At the DFT-r2SCAN level, BeLiN (space group Pnma) shows a formation energy per atom of -0.96 eV/atom.
At the DFT-r2SCAN level, AlH$_{2}$MnO$_{4}$ (space group Pm) shows a formation energy per atom of -2.04 eV/atom.
According to r2SCAN+rVV10, Br$_{2}$La$_{2}$Te (space group R$\bar{3}$m) has a formation energy per atom of -1.95 eV/atom.
At the DFT-r2SCAN level, boron orthophosphate (space group Pc) shows a formation energy per atom of -2.47 eV/atom.
According to DFT-r2SCAN, tetragonal Mn3Nb3C (space group #109) has a formation energy per atom of -0.27 eV/atom.
According to DFT-r2SCAN, O$_{4}$ScU (space group P2$_{1}$/c) has a formation energy per atom of -3.67 eV/atom.
According to DFT-r2SCAN, UCoAs2 (space group P4/nmm) has a formation energy per atom of -0.71 eV/atom.
At the HSEsol level, Li2CdSiS4 (space group I-42m) shows a formation energy per atom of -1.09 eV/atom.